Computed values

With rev-vdW-DF2, we obtain for triclinic BiSb2I9Br6Cl18 [P-1, No. 2] a ΔEf of -0.44 eV atom⁻¹.
Calculations on a (1 0 1) slab of orthorhombic CoSbSe [Pmn2_1, No. 31] with r²SCAN (remark: on the Sb side of (101), next to Co and Sb) yield a dissociative adsorption barrier of gas-phase H2 (r2SCAN) of 0.73 eV, an Ea(H2* dissociation, r2SCAN) of 0.97 eV, an ETS for H2 dissociation in r2SCAN of 0.73 eV and a r2SCAN dissociative adsorption energy of H2 (adjacent fragments) of 0.19 eV.
With r²SCAN, we obtain for Cu15Se8 [Pmn21] a ΔEf of -0.12 eV atom⁻¹.
With r²SCAN, we obtain for rhombohedral Au3AsS3 [R3c, No. 161] a G of 11 GPa and a Young's modulus E of 30 GPa.
With r²SCAN, we obtain for a (3 2 0) slab of orthorhombic Ti7Ta2O7N2 [Amm2, No. 38] a WF of 3.61 eV.
With r²SCAN, we obtain for a (1 0 0) slab of monoclinic Ca2Sn3O8 [C2/m, No. 12] a surface energy σ of 0.85 J m-2.
With r²SCAN, we obtain for AgMg2GaSe4 [Pmn21] a mean atomic volume of 25.6 A^3/atom.
With r²SCAN+rVV10, we obtain for NaLuO2 [R-3m] a total magnetic moment per atom of 0.00 μB/atom.
With r²SCAN+rVV10, we obtain for tetragonal RhIr(CN)4 [I4/m, No. 87] a G of 45 GPa and a Young's modulus E of 79 GPa.
Calculations on monoclinic Bi2Si2O7 [C2/m, No. 12] with B3LYP yield a total magnetic moment per atom of 0.00 μB/atom.
With r²SCAN, we obtain for trigonal CaMg2F6 [P-31m, No. 162] a mean atomic volume of 12.5 A^3/atom.
With HSE, we obtain for tetragonal La2TiWO7Cl2 [P4_2/m, No. 84] a calculated minimum direct band gap of 3.58 eV.
With r²SCAN+U+rVV10, we obtain for triclinic Cs2Ni5Al2O6(AsO4)2 [P-1, No. 2] a mean atomic volume of 13.1 A^3/atom.
Calculations on orthorhombic Sr3Pu2O7 [Cmc2_1, No. 36] with r²SCAN+rVV10 yield a G of 46 GPa and a Young's modulus E of 122 GPa.
Calculations on rhombohedral ZnNiO2 [R-3m, No. 166] with r²SCAN+U yield a highest magnetic moment on any atom of 1.69 Bohr magnetons, a μ0M of 0.00 T and an energy change from FM to the most stable non-FM ordering of -6 meV per magnetic atom.
Calculations on rhombohedral Ca2Mg(CN2)3 [R-3c, No. 167] with r²SCAN+rVV10 yield a G of 21 GPa and a Young's modulus E of 58 GPa.
Calculations on rhombohedral LaO(NO3) (lanthanum oxynitrate) [R32, No. 155] with r²SCAN yield a bulk modulus K of 81 GPa.
With HSE, we obtain for rhombohedral Mg3Zn11O14 [R3, No. 146] a calculated bandgap of 3.37 eV.
With r²SCAN, we obtain for Cs5Nb12O32 [C2/m] a ΔEf of -2.81 eV atom⁻¹.
Calculations on orthorhombic NiPt2AgAu [Cmmm, No. 65] with r²SCAN+rVV10 yield a bulk modulus K of 197 GPa.
With HSE, we obtain for hexagonal ScInSe2 [P6_3/mmc, No. 194] a calculated minimum direct band gap of 1.61 eV and a calculated band gap in the presence of spin-orbit coupling of 0.43 eV.
With r²SCAN, we obtain for a (1 1 1) slab of orthorhombic BaCaSiO4 [Pnma, No. 62] a surface energy σ of 0.81 J m-2.
Calculations on BIG (bismuth iron garnet) with r²SCAN+rVV10, with faces that a learned potential relaxed and DFT didn't yield a formation energy of a 5 nm nanoparticle from MLIP-relaxed slabs (no DFT relaxation) of -1.472 eV atom⁻¹.
With r²SCAN+rVV10, we obtain for NaSn6Ge24WTe32 [R3m] a mass density of 6.21 g/cm^3, an E_compound − E_competing phases of 70 meV/atom and a cohesive energy of the solid of 3.32 eV atom⁻¹.